{"compound": "Ga3AlAs4", "space_group": "I-42m", "method": "MPB, on r2SCAN+rVV10 with the gap of HSE06", "minimum pitch between two waveguides at 1550 nm [nm]": 1120}
{"compound": "Al2MgRh3", "space_group": "P4/mmm", "method": "r²SCAN", "heat of formation [eV atom⁻¹]": -1.00}
{"compound": "Se9Te3", "space_group": "R3", "method": "r2SCAN+rVV10", "net spin moment [μ_B/atom]": 0.00}
{"compound": "B4MgN2OSc4", "space_group": "R3m", "method": "r²SCAN", "heat of formation [eV atom⁻¹]": -1.58}
{"compound": "AlCrMoO6", "space_group": "P42nm", "method": "r2SCAN+U", "net spin moment [μ_B/atom]": 0.00}
{"compound": "NaOs4Sb9Te3", "space_group": "R3", "system": "temperature: 300", "method": "Boltzmann equation in PET-MAD, on a structure that the potential relaxed and DFT didn't", "relative weight of the Wigner coherence term in κ_lat at room temperature (BTE with an ML interatomic potential) [%]": 3.73, "relative contribution of four-phonon processes to the scattering of heat-carrying modes at room temperature, from the Boltzmann transport equation with a machine-learned potential [%]": 8.9, "cutoff MFP giving half of the total lattice thermal conductivity at room temperature by the BTE with a machine-learned force field [nm]": 78.9, "κL along a at room temperature (MLIP, BTE) [W/m-K]": 4.58, "BTE-calculated LTC along the b axis at room temperature using a machine-learning force field (MLFF) [W/m-K]": 4.58, "c-axis lattice thermal conductivity at room temperature from the Boltzmann transport equation with a machine-learned potential [W/m-K]": 5.08}
{"compound": "Ca2Ir2O7", "space_group": "Fd-3m", "method": "r²SCAN", "V/N [Å3/atom]": 12.0}
{"compound": "AlInY", "space_group": "P63/mmc", "method": "r²SCAN", "V/N [Å3/atom]": 23.0}